Calculated properties

MgCr2O5 [Cmcm, no. 63], lattice parameters set to MgV2O5 values | PBEsol+DMFT | largest long-lived d-shell local moment in the paramagnetic state: 1.887 μB | largest equal-time local magnetic moment of any d shell: 2.322 μB
HfVPtS6 [P3m1, no. 156], lattice parameters set to HfNbPtS6 values | PBEsol+DMFT | largest long-lived d-shell local moment in the paramagnetic state: 0.945 μB | largest equal-time local magnetic moment of any d shell: 1.913 μB | m*/m_band: 1.845
NiCoO2 [R-3m, no. 166] | PBEsol+DMFT | largest long-lived d-shell local moment in the paramagnetic state: 0.501 μB | largest equal-time local magnetic moment of any d shell: 1.083 μB | m*/m_band: 2.803
NbBrCl [P3m1, no. 156] | PBEsol+DMFT | largest long-lived d-shell local moment in the paramagnetic state: 0.216 μB | largest equal-time local magnetic moment of any d shell: 1.661 μB | m*/m_band: 1.226
Re2CoGa [F-43m, no. 216] | PBEsol+DMFT | largest long-lived d-shell local moment in the paramagnetic state: 0.936 μB | largest equal-time local magnetic moment of any d shell: 1.608 μB | m*/m_band: 2.339
Ti4CuAg [P4/mmm], on the lattice of Ti4AuAg | PBEsol+DMFT | largest long-lived d-shell local moment in the paramagnetic state: 0.120 μB | largest equal-time local magnetic moment of any d shell: 1.691 μB | m*/m_band: 1.169
NbS [Cm] | PBEsol+DMFT | largest long-lived d-shell local moment in the paramagnetic state: 0.081 μB | largest equal-time local magnetic moment of any d shell: 1.707 μB | m*/m_band: 1.114
FeF4 [Cmmm] | PBEsol+DMFT (remark: not the ground state) | largest long-lived d-shell local moment in the paramagnetic state: 3.882 μB | largest equal-time local magnetic moment of any d shell: 3.980 μB
Ba2LaFeO6 [Fm-3m, no. 225] | PBEsol+DMFT (remark: not the ground state) | largest long-lived d-shell local moment in the paramagnetic state: 2.935 μB | largest equal-time local magnetic moment of any d shell: 3.191 μB
delafossite PdCoO2 [R-3m], +3.6% shear strain between [11-20] and [0001] | PBEsol+DMFT | largest long-lived d-shell local moment in the paramagnetic state: 0.049 μB | largest equal-time local magnetic moment of any d shell: 1.031 μB | m*/m_band: 1.220
Ta2Co3Cu [R-3m, no. 166] | PBEsol+DMFT | largest long-lived d-shell local moment in the paramagnetic state: 0.218 μB | largest equal-time local magnetic moment of any d shell: 1.482 μB | m*/m_band: 1.309
TiIr2In [I4/mmm, no. 139] | PBEsol+DMFT | largest long-lived d-shell local moment in the paramagnetic state: 0.060 μB | largest equal-time local magnetic moment of any d shell: 1.512 μB | m*/m_band: 1.053
V2ZnN [P63/mmc], on the lattice of Ti2ZnN | PBEsol+DMFT | largest long-lived d-shell local moment in the paramagnetic state: 0.297 μB | largest equal-time local magnetic moment of any d shell: 1.917 μB | m*/m_band: 1.409
Ni2Ag2SnSb [P4mm, no. 99], lattice parameters set to Ag2Au2SnSb values | PBEsol+DMFT | largest long-lived d-shell local moment in the paramagnetic state: 0.259 μB | largest equal-time local magnetic moment of any d shell: 0.999 μB | m*/m_band: 1.741
Ca3CoC4 [C2/m, no. 12], biaxially strained by +0.5% in the (100) plane | PBEsol+DMFT | largest long-lived d-shell local moment in the paramagnetic state: 0.429 μB | largest equal-time local magnetic moment of any d shell: 1.375 μB | m*/m_band: 1.810
IrNiCu [I4mm, no. 107] | PBEsol+DMFT | largest long-lived d-shell local moment in the paramagnetic state: 0.181 μB | largest equal-time local magnetic moment of any d shell: 1.045 μB | m*/m_band: 1.290
Co8N [Fm-3m], on the lattice of Mn8N | PBEsol+DMFT | largest long-lived d-shell local moment in the paramagnetic state: 1.881 μB | largest equal-time local magnetic moment of any d shell: 1.978 μB
Y2PdSn [Amm2] | PBEsol+DMFT | largest long-lived d-shell local moment in the paramagnetic state: 0.010 μB | largest equal-time local magnetic moment of any d shell: 0.739 μB | m*/m_band: 1.003
CrSe2 [Pa-3] | PBEsol+DMFT | largest long-lived d-shell local moment in the paramagnetic state: 3.067 μB | largest equal-time local magnetic moment of any d shell: 3.358 μB
Hf2MoSiC4 [P3m1, no. 156], +2.25% axial strain in the [1-100] direction | PBEsol+DMFT | largest long-lived d-shell local moment in the paramagnetic state: 0.207 μB | largest equal-time local magnetic moment of any d shell: 1.735 μB | m*/m_band: 1.151
rhombohedral LaFeO3 [R-3c], +1.2% biaxial strain in the (0001) plane | PBEsol+DMFT | largest long-lived d-shell local moment in the paramagnetic state: 4.652 μB | largest equal-time local magnetic moment of any d shell: 4.683 μB
Nb2TaMo3 [Cmm2] | PBEsol+DMFT | largest long-lived d-shell local moment in the paramagnetic state: 0.099 μB | largest equal-time local magnetic moment of any d shell: 1.757 μB | m*/m_band: 1.083
TiMo2SnS8 [P2/m, no. 10] | PBEsol+DMFT | largest long-lived d-shell local moment in the paramagnetic state: 0.825 μB | largest equal-time local magnetic moment of any d shell: 1.953 μB | m*/m_band: 1.608
Zr2CrN [P-3m1, no. 164] | PBEsol+DMFT | largest long-lived d-shell local moment in the paramagnetic state: 3.198 μB | largest equal-time local magnetic moment of any d shell: 3.571 μB
HfTiNS [P-3m1, no. 164] | PBEsol+DMFT | largest long-lived d-shell local moment in the paramagnetic state: 0.105 μB | largest equal-time local magnetic moment of any d shell: 1.533 μB | m*/m_band: 1.122
CoPtSi [F-43m] | PBEsol+DMFT | largest long-lived d-shell local moment in the paramagnetic state: 0.166 μB | largest equal-time local magnetic moment of any d shell: 1.380 μB | m*/m_band: 1.364
Mg2Mn5STe6 [R3m, no. 160], lattice parameters set to Mg2Zn5STe6 values | PBEsol+DMFT | largest long-lived d-shell local moment in the paramagnetic state: 4.818 μB | largest equal-time local magnetic moment of any d shell: 4.837 μB
VH [Cccm] | PBEsol+DMFT | largest long-lived d-shell local moment in the paramagnetic state: 0.115 μB | largest equal-time local magnetic moment of any d shell: 1.821 μB | m*/m_band: 1.264
L12-ordered Ni3Co | PBEsol+DMFT | largest long-lived d-shell local moment in the paramagnetic state: 1.419 μB | largest equal-time local magnetic moment of any d shell: 1.796 μB | m*/m_band: 3.172
Sr2RhAuN [P4/mmm, no. 123] | PBEsol+DMFT | largest long-lived d-shell local moment in the paramagnetic state: 0.091 μB | largest equal-time local magnetic moment of any d shell: 1.158 μB | m*/m_band: 1.052
FeCo2Rh [I-4m2, no. 119], at 4 GPa | PBEsol+DMFT | largest long-lived d-shell local moment in the paramagnetic state: 2.052 μB | largest equal-time local magnetic moment of any d shell: 2.525 μB
PtV2Si2 [P4/mbm, no. 127] | PBEsol+DMFT | largest long-lived d-shell local moment in the paramagnetic state: 0.373 μB | largest equal-time local magnetic moment of any d shell: 1.950 μB | m*/m_band: 1.383